Crystal; System; Functional; Length of the shortest adsorbate-to-surface C-Rh bond [Å]
phenol adsorbed on bare Rh(111); coverage 1.01 per nm², intact; rev-vdW-DF2; 2.17